Calculated properties

compound; symmetry; system; functional; remark; result
interstitial C near the interface of SiO2 on the polar faces of 4H-SiC (model 3); -; 4.9 Å into the amorphous SiO2 from interface 1, the Si face, (0001), of 4H-SiC against SiO2, bonded to 1 O + 1 Si at charge +2, bonded to 1 O + 2 Si at charge -1; HISS; "one site in one model; a metastable level in HSE06; includes a wider rearrangement of the stack; the defect moves or rebonds away from this site; not converged with the cell's size; its depth differs with its charge; the same calculation in HSE06 missed its lab check"; transition level above valence band of 4H-SiC (+2/+1) 0.60 eV
bare cubic TaN(100), distorted; -; N atom (bonded to C and W, and to Ta of the surface) of intact adsorbed W(NtBu)2(NMe2)2, coverage 0.65 per nm²; r2SCAN+rVV10; "the thin slab distorts; the surface is metastable, as it has a lower form; at best metastable, as a reacted form is lower; a bond of the surface opens"; "bond length N-C 1.49 Å; bond length N-W 1.91 Å; bond length N-Ta (to the surface) 2.15 Å; height above the adsorbate-free surface's top heavy atom 1.7 Å"
baddeleyite (ZrO2); -; F substitutional on O paired with a Ti substitutional on Zr, minimum-energy configuration at every charge state; DD-r2SCAN; not checked against measurements; "lowest principal value of the elastic dipole (positive if it expands the crystal) (charge +1, Fermi level at the valence band top) -12.8 eV; middle principal value of the elastic dipole (positive if it expands the crystal) (charge +1, Fermi level at the valence band top) -5.8 eV; highest principal value of the elastic dipole (positive if it expands the crystal) (charge +1, Fermi level at the valence band top) -4.8 eV"
F monomer on bare TaC(100); -; -; r2SCAN+rVV10; -; "distance to the nearest Ta atom (at the easiest hop's saddle) 2.32 Å; height above the clean surface's outermost atom (at the easiest hop's saddle) 1.67 Å; Bader charge (at the easiest hop's saddle) -0.77 e; magnitude of its Hirshfeld spin moment (at the easiest hop's saddle) 0.00 μB"
amorphous In-Zn oxide (In:Zn = 1:2); -; "O atom (bonded to 2 In and 2 Zn; to 3 In and 2 Zn without the defect; 3.51 Å from the defect) at an O vacancy (charge +2; the missing O was bonded to 2 In and 2 Zn; nearest metals In at 2.4 Å, In at 2.4 Å, Zn at 2.5 Å, Zn at 2.5 Å and Zn at 2.8 Å)"; r2SCAN; "not checked against measurements; a learned potential made the glass; includes a lasting rearrangement of the glass; without the cell's charged background, about 0.2 eV higher per unit of positive charge; with the core hole its sign may differ"; "initial-state O 1s binding-energy shift (relative to its element's mean in the defect-free film) -0.35 eV; initial-state O 1s binding-energy shift (relative to the same atom without the defect) -0.38 eV"
gaseous SiMe2(OH); -; name: hydroxodimethylsilicon; G0W0@ωB97X-D3(BJ)//ωB97X-D3(BJ); not checked against measurements; "binding energy of occupied level 1 (counted from the highest, with levels of like energy grouped) 7.6 eV; binding energy of occupied level 2 (counted from the highest, with levels of like energy grouped) 10.9 eV; binding energy of occupied level 3 (counted from the highest, with levels of like energy grouped) 11.2 eV; binding energy of occupied level 4 (counted from the highest, with levels of like energy grouped) 12.3 eV; binding energy of occupied level 5 (counted from the highest, with levels of like energy grouped) 12.7 eV; binding energy of occupied level 6 (counted from the highest, with levels of like energy grouped) 13.1 eV"
gaseous Fe(C6H6)(C4H6)⁺; -; doublet, cation of: (benzene)(butadiene)iron; ωB97M-V//ωB97X-D3(BJ); -; electronic energy of the quartet relative to the doublet 0.17 eV
Ta; Im-3m; random substitution of tantalum by zinc, c = 3.0/100 per lattice site; PBEsol; -; "root-mean-square displacement of the atoms from their lattice sites 0.02 Å; largest principal strain against the perfect crystal at equal volume (in any cell, uncertain by up to 2 points) 0.2 %"
chlorinated monoclinic HfO2(-111), with 9.2 Cl per nm²; -; reaction Hf* + 4 Cl* + 2 NH3(g) → Hf vacancy + HfCl2(NH2)2(g) + 2 HCl(g) at a top Hf atom (originally bonded to 4 O and 3 Cl), 1.31 nm² cell; RPBE//r2SCAN+rVV10; "r2SCAN+rVV10 missed its lab check on which materials etch; includes the strain of a crowded layer; may include a rearrangement of the surface"; overall reaction energy per atom removed -0.56 eV
wurtzite Al0.86B0.14N(0001) thin-film capacitor with its top and bottom Rh(111) electrodes shorted together; -; 8 cation layers, ordered zigzag chains of the minority cation, mismatch taken up by straining the fcc Rh, abrupt interfaces, no domain walls; r2SCAN+rVV10; not checked against measurements; "lower principal strain of the electrode to fit the film (positive if tensile) -0.5 %; higher principal strain of the electrode to fit the film (positive if tensile) -0.2 %"
gaseous Ru(CO)4(SMe2); -; name: tetracarbonyl(dimethyl sulfide)ruthenium; G0W0@ωB97X-D3(BJ)//ωB97X-D3(BJ); not checked against measurements; "binding energy of occupied level 7 (counted from the highest, with levels of like energy grouped) 14.5 eV; binding energy of occupied level 8 (counted from the highest, with levels of like energy grouped) 14.9 eV; binding energy of occupied level 9 (counted from the highest, with levels of like energy grouped) 15.2 eV; binding energy of occupied level 10 (counted from the highest, with levels of like energy grouped) 15.6 eV; binding energy of occupied level 11 (counted from the highest, with levels of like energy grouped) 15.7 eV; binding energy of occupied level 12 (counted from the highest, with levels of like energy grouped) 15.8 eV"
amorphous oxide with a metal composition of In:Ga:Zn = 1:2:1; -; "Ga atom (bonded to 5 O; 2.91 Å from the defect) at interstitial H (charge -1; as a hydroxyl; nearest metals Zn at 2.5 Å, Zn at 2.5 Å, Ga at 2.6 Å, Ga at 2.6 Å and Ga at 2.9 Å)"; LAK on r2SCAN geometries; "such values missed their lab check; a learned potential made the glass; metals trap two of the electrons, and in HSE06 such forms are almost never as stable as charge +1; includes a lasting rearrangement of the glass"; quadrupole coupling C_Q of ⁷¹Ga 20.4 MHz
oxidative attack of HO2⁻ on the Si–Si bond of the SiF3–SiH(SiH3)2 cluster model of Si in water; -; reactants plus 3 explicit H2O, etchant conc. 1 M, multistep oxidative route; ωB97M-V/C-PCM//B3LYP-D4; "this method missed its lab check; the change with temperature is unreliable; another path, with a much lower barrier, may be taken instead"; log10 of the Eyring rate per bond in s⁻¹ (80 °C, 1 mol/L of etchant) 6.2
H2O2 adsorbed on the clean GaAs(110) surface; -; coverage 0.74 per nm², reacted: split into OH2 (on Ga) and O (on As and Ga), 1 O-O and 1 O-H bonds opened and 1 O-H bond formed; ωB97M-V//r2SCAN+rVV10; "the same calculation in r2SCAN+rVV10 missed its lab check; other products may be lower"; reactive adsorption energy from the gas (negative if exothermic) -3.67 eV
added oxygen atom in amorphous Ni50Ta50; -; averaged over cells, tunneling neglected; PBEsol + harmonic transition-state theory on rescaled r2SCAN geometries and vibrations; "not checked against measurements; the glass itself settled at a site, which makes this unsure; a most stable site has a host atom moved to another place, and a lower one may have been missed; for H in metallic glasses such barriers are mostly above the measured ones; a learned potential made the glass; may be off by several orders of magnitude"; "log10 of the diffusivity in m²/s (25 °C) -41.0; log10 of the diffusivity in m²/s (100 °C) -34.1; log10 of the diffusivity in m²/s (400 °C) -21.8"
HfB2; P6/mmm; Pt diffusing by the vacancy mechanism, substitutional on the Hf site, paired with V_Hf; RPBE on r2SCAN geometries; "the same calculation in r2SCAN missed its lab check; may not be converged with the cell's size; an upper bound"; activation energy of diffusion at a fixed vacancy concentration 4.19 eV
Rh(CH2CHCH2)(CO)2 adsorbed on Si-terminated MnP-type RhSi(011) (axes b < a < c) precovered with 12.6 H per nm²; -; 1.58 nm² cell; rev-vdW-DF2; the layer rearranges into a higher form than its reference, and a lower one may exist; C-O bond length within the adsorbate 1.18 Å
SiO2(101) (α-cristobalite, single SiOH: 4.9 nm⁻²); -; "O atom (in C8H24GeO2SbSi2; bonded to C and Ge; accepting an H bond from O; one of 2 alike) of the adsorbed product of the step O-Ge(OMe)3* + Sb(SiMe3)3 → O-Ge(OMe)2(Sb(SiMe3)2)* + SiMe3(OMe) (earlier: Ge(OMe)4 binds at O-H and loses OMe as MeOH), at a coverage of 0.61/nm²"; PBEsol ΔSCF on r2SCAN+rVV10 geometries; "its lab check passed, but had no case like this; the product may have lower forms; less sure, as electrons probably drifted into a level that the hole pulls down"; "core-level O 1s binding energy (from the vacuum level of the adsorbate-free surface, calibrated to one measured line) 537.71 eV; core-level O 1s binding-energy shift (relative to the substrate's own line) -0.23 eV"
gas-phase reaction TiCl4(C4H8O) → TiCl3(C4H8O) + Cl; -; thf: tetrahydrofuran; PBE0-D3(BJ)//ωB97X-D3(BJ); not checked against measurements; bond dissociation energy at 0 K 3.05 eV
amorphous oxide with a metal composition of In:Ga:Zn = 2:3:1; -; "Ga atom (bonded to 4 O; to 5 O without the defect; 3.69 Å from the defect) at interstitial H (charge -1; as H on metal; nearest metals In at 1.9 Å, In at 2.0 Å, Ga at 3.0 Å, Ga at 3.2 Å and In at 3.4 Å)"; HSE06 on r2SCAN geometries; "such values missed their lab check; a learned potential made the glass; the structure isn't a minimum in HSE06; usually not the lowest form at this charge"; quadrupole coupling C_Q of ⁷¹Ga -18.5 MHz
attack of water that breaks the Si–Si bond of the SiGe cluster model SiF3-Si(SiH3)(GeH3)2 in the aqueous phase; -; associative reaction in pure water with 3 more waters included explicitly; B3LYP-D4/C-PCM; this method missed its lab check; Gibbs energy rise at 25 °C (between the two points that set ωB97M-V's barrier) 95.6 kJ/mol
cubic ZnSe; -; Li substitutional on Zn paired with a Se vacancy, minimum-energy configuration at every charge state; HSE06; not checked against measurements; "relaxation volume (charge -1, Fermi level at the valence band top) -17.8 Å³; relaxation volume (charge -1, Fermi level at the conduction band bottom) -29.3 Å³; slope of the formation energy with tensile biaxial strain in the (001) plane (charge -1, Fermi level at the valence band top, minimum over orientations) 42 meV/%; slope of the formation energy with tensile biaxial strain in the (001) plane (charge -1, Fermi level at the valence band top, maximum over orientations) 92 meV/%; slope of the formation energy with tensile strain under uniaxial stress along [110] (charge -1, Fermi level at the valence band top, minimum over orientations) 15 meV/%; slope of the formation energy with tensile strain under uniaxial stress along [110] (charge -1, Fermi level at the valence band top, maximum over orientations) 78 meV/%"
first intermediate in the aqueous oxidation of the Ge-Si bond of GeH3-SiH3 (a cluster model of SiGe) by H2O2 with F⁻; -; "3 further explicit waters, etchant at 1 mol/L, its parts already together, multistep oxidation; at this point: with the bond whole"; B3LYP-D4/C-PCM; -; Ge-Si distance (bond to the leaving group) 2.499 Å
5-fold site on the GaF3(01-12) surface; -; "ligand transfer F* + BCl3 → Cl* + BFCl2, which hands Cl to a top Ga atom (originally bonded to 5 F; already with 1 Cl in place of as many F), surface unit cell of 2.01 nm²"; r2SCAN+rVV10; "not checked against measurements; other bonds change too"; reaction energy (from the separated reactants to the adsorbed products, before desorption) -1.18 eV